DFT results

formula; space group; method; remark; result
trigonal Ca₃Se₂Te; P3̄m1; PBEsol; -; "elastic stiffness coefficient c13 31.85 GPa; elastic stiffness coefficient c33 79.35 GPa; elastic stiffness coefficient c44 38.57 GPa; Voigt-Reuss-Hill Poisson ratio ν_VRH 0.232; isotropic aggregate VP 4.648 km s⁻¹; transverse elastic wave velocity in the polycrystal 2.745 km s⁻¹"
Al7P4As3; R3m; PBEsol; -; "elastic stiffness coefficient c13 42.83 GPa; elastic stiffness coefficient c33 155.0 GPa; elastic stiffness coefficient c44 37.82 GPa; Voigt-Reuss-Hill Poisson ratio ν_VRH 0.273; theoretical Vickers hardness (Hv, empirical model) 6.494 GPa; isotropic aggregate VP 6.804 km s⁻¹"
tetragonal Mg₂SnSiAs₄; I4̄; PBEsol; -; "elastic stiffness coefficient c13 47.07 GPa; elastic stiffness coefficient c33 68.49 GPa; elastic stiffness coefficient c44 34.70 GPa; Voigt-Reuss-Hill Poisson ratio ν_VRH 0.312; isotropic aggregate VP 4.671 km s⁻¹; transverse elastic wave velocity in the polycrystal 2.440 km s⁻¹"
tetragonal TiNbRu₂; P4/mmm; PBEsol; -; "elastic stiffness coefficient c13 208.2 GPa; elastic stiffness coefficient c33 320.2 GPa; elastic stiffness coefficient c44 83.84 GPa; Voigt-Reuss-Hill Poisson ratio ν_VRH 0.363; isotropic aggregate VP 5.977 km s⁻¹; transverse elastic wave velocity in the polycrystal 2.773 km s⁻¹"
NaLiGa2Te4; I-4; PBEsol; -; "elastic stiffness coefficient c13 23.56 GPa; elastic stiffness coefficient c33 26.08 GPa; elastic stiffness coefficient c44 12.82 GPa; Voigt-Reuss-Hill Poisson ratio ν_VRH 0.364; isotropic aggregate VP 2.872 km s⁻¹; transverse elastic wave velocity in the polycrystal 1.328 km s⁻¹"
hexagonal RbZnP; P6̄m2; PBEsol; -; "elastic stiffness coefficient c13 9.12 GPa; elastic stiffness coefficient c33 58.70 GPa; elastic stiffness coefficient c44 16.07 GPa; Voigt-Reuss-Hill Poisson ratio ν_VRH 0.224; isotropic aggregate VP 4.381 km s⁻¹; transverse elastic wave velocity in the polycrystal 2.615 km s⁻¹"
hexagonal TaPdCu; P6̄m2; PBEsol; -; "elastic stiffness coefficient c13 105.5 GPa; elastic stiffness coefficient c33 428.6 GPa; elastic stiffness coefficient c44 46.91 GPa; unscreened plasma energy averaged over polarisation directions 5.994 eV; in-plane Drude plasma frequency 5.493 eV; Drude plasma energy ħω_p along the c axis 6.887 eV"
rhombohedral Sc₂OSeF₂; R3̄m; PBEsol; -; "elastic stiffness coefficient c13 78.91 GPa; elastic stiffness coefficient c33 214.5 GPa; elastic stiffness coefficient c44 70.13 GPa; Voigt-Reuss-Hill Poisson ratio ν_VRH 0.316; isotropic aggregate VP 6.527 km s⁻¹; transverse elastic wave velocity in the polycrystal 3.383 km s⁻¹"
tetragonal Al₂NP; P4̄m2; PBEsol+D4; -; "elastic stiffness coefficient c13 104.6 GPa; elastic stiffness coefficient c33 146.6 GPa; elastic stiffness coefficient c44 70.29 GPa; Voigt-Reuss-Hill Poisson ratio ν_VRH 0.295; theoretical Vickers hardness (Hv, empirical model) 9.370 GPa; isotropic aggregate VP 8.665 km s⁻¹"
VSi2C3; P3m1; PBEsol; -; "elastic stiffness coefficient c13 94.21 GPa; elastic stiffness coefficient c33 417.6 GPa; elastic stiffness coefficient c44 75.25 GPa; highest spin moment of any atom 0.183 μB; Voigt-Reuss-Hill Poisson ratio ν_VRH 0.269; isotropic aggregate VP 9.911 km s⁻¹"
rhombohedral TaMo₂CrO₆; R3; PBEsol; doubtful; "elastic stiffness coefficient c13 199.8 GPa; elastic stiffness coefficient c33 516.7 GPa; elastic stiffness coefficient c44 180.1 GPa; highest spin moment of any atom 1.264 μB; Voigt-Reuss-Hill Poisson ratio ν_VRH 0.333; isotropic aggregate VP 6.404 km s⁻¹"
tetragonal K₃AgBr₂; I4/mmm; PBEsol; -; "elastic stiffness coefficient c13 3.86 GPa; elastic stiffness coefficient c33 30.44 GPa; elastic stiffness coefficient c44 3.82 GPa; Voigt-Reuss-Hill Poisson ratio ν_VRH 0.287; isotropic aggregate VP 2.708 km s⁻¹; transverse elastic wave velocity in the polycrystal 1.480 km s⁻¹"